With DD-r²SCANH, we obtain for the V_I× defect (3-fold site) in alpha-CdCs₂I₄ [P2₁/m] (supercell of 28 atoms) (remark: doubtful) a computed largest eigenvalue gap in the neighborhood of the Fermi level of 2.704 eV.
With r²SCAN, we obtain for Al₉NbTi₂ [I4/mmm] a lattice constant a of 3.824 Å and a unit-cell parameter c of 25.74 Å.
Calculations on the Zr₂Lu₂O₇ (110) surface [C2/m] (10.9 Å slab) with HISS yield a computed lowest direct band-gap energy E_dir of 5.767 eV.
With HSE, we obtain for the Pb₃MgS₃Se (010) surface [Cm] (4.1 Å slab) a valence band maximum below the vacuum level of 5.43 eV.
With PBEsol+D3(BJ), we obtain for the NpAsS (100) surface [P4/nmm] (5.7 Å slab) a net magnetization of 1.11 μ_B/atom.
With MS1, we obtain for K4Cu8Nb4TeSe15 [Cm] a computed largest eigenvalue gap in the neighborhood of the Fermi level of 1.653 eV and a computed energy of the lowest unoccupied state relative to the highest occupied state of 1.653 eV.
Calculations on Y8PtP3Te4 [R-3m] with PET-OMAD-S (machine-learned potential) yield an enthalpy of formation of -1.51 eV/atom.
Calculations on the Pt_Cm× defect in CmPt₂ [Fd-3m] (24-atom supercell, Cm-rich conditions) with r²SCAN yield a defect formation energy of 3.44 eV.
With GGA-PBEsol, we obtain for the Al₃Ga₂RuSc₃ (10-10) surface [P-62m] (11.4 Å slab) a work function Φ of 3.68 eV.
With r²SCAN+SOC, we obtain for the AuNbZr₂ (110) surface [P4/mmm] (9.7 Å slab) a γ_surf of 1.75 J m-2.
Calculations on the Li_Mg defect (site 5 of 5) in YMg₁₅ [P-6m2] (1 of 30 replaced) with MS-PBEl yield a N(E) within ~0.4 eV of E_F of 0.465 states/eV per atom.
Calculations on the B_C defect (site 2 of 3) in Zr₃Hf₄C₃N₄ [Cm] (1 of 9 replaced) with SevenNet-l3i5 (machine-learned potential) yield an energy of substitution of 0.77 eV.
With r²SCAN, we obtain for the Mo_Nb× defect in Mo₂W₅Nb [I4/mmm] (supercell of 32 atoms) an average nearest-neighbor outward relaxation at the defect site of -0.019 Å and a displacement d_max of the most displaced host atom of 0.019 Å.
With TM, we obtain for Pd₆TaMg [P4/mmm] a N(E) within ~0.4 eV of E_F of 0.542 states/eV per atom.
Calculations on the Sn_Au× defect (site 5 of 5) in Sn₄GaAu₅ [P1] (30-site supercell, all Δμ = 0 relative to the elemental phases) with optB88-vdW (remark: doubtful: it includes the strain energy of another functional's geometry) yield a defect formation energy of 1.06 eV.
Calculations on La3AlS6 [R3] with HSE yield a mean atomic volume of 25.4 Å3/atom.
Calculations on In substituting for Hg in HgGa2Se3Te [P1] (1 in 5) with r²SCAN+D3(BJ)-ATM (remark: doubtful: it includes the strain energy of another functional's geometry) yield an energy of substitution of 0.18 eV.
Calculations on the P_Se defect (site 2 of 3) in Cd₃Se₂Te [Fdd2] (1 of 8 replaced) with r²SCAN yield a lattice constant a of 8.849 Å, a unit-cell edge length b of 26.68 Å, a unit-cell parameter c of 12.39 Å, an average of the 4 shortest interatomic distances from the doping site of 2.509 Å and a ΔV_atom/V_atom of -1.188 %.
With GGA-PBEsol, we obtain for the MoRh₂O₆ (001) surface [P4₂/mnm] (18.0 Å slab) a γ_surf of 1.57 J m-2.
Calculations on the (110) surface of Sr5AgZn4 [P4/mmm] (8.1 Å film) with GGA-PBEsol yield a γ_surf of 0.62 J m-2.
Calculations on Cu2HgGeTeS3 [Cm] with r²SCAN yield a mean atomic volume of 21.9 Å3/atom.
With WC, we obtain for the RhMo₂V₃ (110) surface [P4/mmm] (8.6 Å slab) a N(E) within ~0.2 eV of E_F of 1.157 states/eV per atom.
With r²SCAN, we obtain for Co₃FeMn₂Sc₂C₂ [Fmmm] (remark: doubtful) a mean atomic volume of 11.5 Å3/atom.
Calculations on Sn₂ZnSr [P2₁/m] with r²SCAN yield a lattice constant a of 4.990 Å, a unit-cell edge length b of 4.513 Å, a unit-cell parameter c of 10.01 Å and a conventional unit-cell parameter β of 104.1 degrees.
With MS-B86bl, we obtain for the La_Sr defect in AlZnSrBa [R3m] (1 of 7 replaced) a N(E) within ~0.4 eV of E_F of 0.945 states/eV per atom.
Calculations on TaNiSr₂O₆ [I4/m] with PBEsol+DMFT yield a largest local d moment surviving at long times in the paramagnet of 0.907 Bohr magnetons and a largest unscreened (instantaneous) d-shell local moment of 1.365 Bohr magnetons.
Calculations on the (10-10) surface of ZrMoN2 [P31m] (15.1 Å film) with HISS yield an electron affinity χ of 3.12 eV.
With HSE, we obtain for As substituting for Sb (5-fold site) in CuTi2Sb3 [P-4m2] (1 in 12) a N(E) within ~0.4 eV of E_F of 0.457 states/eV per atom.
With r²SCAN, we obtain for ZnHgBeS₃ [Imm2] a computed lowest direct band-gap energy E_dir of 1.710 eV.
Calculations on a neutral Ag vacancy (site 3 of 4) in Ag5Al3 [P-4m2] (32-atom cell, Ag-rich) with OFR2 (remark: doubtful: it includes the strain energy of another functional's geometry) yield a defect formation energy of 0.74 eV.
Calculations on the BiTb₂O₂ (101) surface [I4/mmm] (3.7 Å slab) with BEEF-vdW yield a work function Φ of 3.61 eV.
With optPBE-vdW, we obtain for Pd substituting for Al in fluorite-type PtAl2 [Fm-3m] (1 in 16) (remark: doubtful: it includes the strain energy of another functional's geometry) an energy of substitution of 1.04 eV.